Simulation summary

| crystal | symmetry | system | functional | remark | result |
|---|---|---|---|---|---|
| Mg3CdTe4 | P-43m | Er on Mg's site, an ordered alloy | G0W0 from r2SCAN + r2SCAN+rVV10 relaxation energies | the carriers may be the host's own; spin-orbit coupling matters here, and is left out; the host's gap may be too narrow; not converged with the cell's size; not checked against measurements; 4f levels left out | transition level above valence band (+1/-1) 2.86 eV |
| In3AlAs4 | P-43m | Ir incorporated on the In sublattice, ordered phase of the alloy | r2SCAN+rVV10 with HSE06 band edges | spin-orbit coupling matters here, and is left out; less sure for a partly filled d or f shell | transition level above valence band (+1/0) 0.54 eV; transition level below conduction band (+1/0) 0.49 eV |
| monoclinic ZrO2 | P21/c | N interstitial, total spin moment of 0 μB in the +1 charge state and 1 μB in the 0 charge state, with a metastable structure in the +1 charge state | r²SCAN | one charge is never the lowest (negative U); this method missed its lab check | transition level above valence band (+1/0) 1.58 eV; transition level below conduction band (+1/0) 2.58 eV |
| alpha-Al2O3 | - | Ta interstitial, M_tot = 2 μ_B at q = +1, M_tot = 1 μ_B at q = 0 | HISS | this method missed its lab check | transition level above valence band (+1/0) 7.87 eV; transition level below conduction band (+1/0) 1.58 eV |
| HfZrO4 | Pc | S incorporated on the O sublattice, O site, 2 Hf + 2 Zr neighbours at a mean 2.19 Å, net moment 0 μB at charge +6 and 1 μB at charge +5 | HSE06 | it has rearranged away from the named sites; one charge is never the lowest (negative U); an unsure charge correction; a lower structure may be missing | transition level above valence band (+6/+5) 3.06 eV; transition level below conduction band (+6/+5) 2.56 eV |
| Rh_i in a-SiBCN:H (8% H) | - | ground-state site in each structural model, averaged over models | PBEsol on r2SCAN geometries | not checked against measurements; the glass is a bond-switching model; the guest binds to a flaw of the glass in some cells; charge or spin leaves the guest in some cells; an electronic state is unsure; this method may prefer other sites | transition level above valence band (+1/-1) 1.05 eV |
| added Mo atom in a-Ta3N5 | - | ground-state site in each structural model, averaged over models | DD-PBE0 on r2SCAN geometries | not checked against measurements; a learned potential made the glass; charge or spin leaves the guest in some cells; a charge between them is left out, as it didn't stay on the guest | transition level above valence band (+2/0) 1.61 eV |
| 4H-SiC | - | S incorporated on the C sublattice paired with Ti incorporated on the Si sublattice, energetically preferred configuration in each charge state | DD-r2SCAN | not checked against measurements | transition level above valence band (+2/+1) 2.04 eV; pressure coefficient of the transition level's height above the valence band (+2/+1) 9 meV/GPa; pressure coefficient of the transition level's depth below the conduction band (+2/+1) -6 meV/GPa |
| alpha-AlF3 | R-3c | Br on F's site | r2SCAN with HSE06 band edges | the host's gap may be too narrow | transition level above valence band (+1/0) 3.33 eV; transition level below conduction band (+1/0) 7.18 eV |
| cubic Sc2O3 | Ia-3 | H interstitial, M_tot = 1 μ_B at q = 0, M_tot = 0 μ_B at q = -1 | HISS | one charge is never the lowest (negative U); this method missed its lab check | transition level above valence band (0/-1) 2.77 eV; transition level below conduction band (0/-1) 3.88 eV |
| monoclinic HfO2 | P21/c | interstitial Rh, in its lowest form at each charge | DD-r2SCAN | not checked against measurements | transition level above valence band (+1/-1) 4.78 eV; pressure coefficient of the transition level's height above the valence band (+1/-1) -1 meV/GPa; pressure coefficient of the transition level's depth below the conduction band (+1/-1) 8 meV/GPa |
| added Cr atom in a-InGaZnO4 | - | ground-state site in each structural model, averaged over models | DD-PBE0 on r2SCAN geometries | not checked against measurements; a learned potential made the glass | transition level above valence band (+4/+3) 1.14 eV |
| Al4Sb3As | P-43m | Ge on As's site, an ordered alloy | r2SCAN+rVV10 with HSE06 band edges + a hydrogenic model with r2SCAN's band mass | spin-orbit coupling matters here, and is left out; this method missed its lab check | transition level above valence band (0/-1) 0.06 eV; transition level below conduction band (0/-1) 1.36 eV |
| GaN | - | P incorporated on the N sublattice paired with a missing N atom, M_tot = 1 μ_B at q = +2, M_tot = 0 μ_B at q = +1 | DD-r2SCAN | one charge is never the lowest (negative U) | transition level above valence band (+2/+1) 0.67 eV; transition level below conduction band (+2/+1) 3.02 eV |
| N-doped amorphous Ga-Zn-O (one N_O, Ga:Zn = 1:1) | - | mean value over the sites | HSE06 | a learned potential made the glass; not checked against measurements, and a related check on crystals missed | transition level above valence band (+1/-1) 1.52 eV |
| InGaZnO4 | P2/m | Mg incorporated on the Zn sublattice paired with a missing In atom, ordered-cation cell, In site, coordination number 6 (O), d_avg = 2.19 Å, M = 2 μB (q = -1), M = 1 μB (q = -2) | HISS | the same atoms are lower as another defect; this method missed its lab check | transition level above valence band (-1/-2) 1.85 eV; transition level below conduction band (-1/-2) 2.19 eV |